Computed values

Within HSE06+D3, gupeiite (Fe3Si) is found to have a spin magnetic moment of Fe of 2.95 Bohr magnetons. When it is measured, the ordered moment is 2.3 μB (D03, for Fe, B site, approximate, neutron diffraction).